{"compound": "Cd4Mg3Se2Te5", "space_group": "R3m", "system": "using the Hg4Mg3Se2Te5 cell parameters", "method": "r2SCAN", "lowest optical-branch frequency at the BZ center (negative for an imaginary mode) [cm^-1]": 17.85}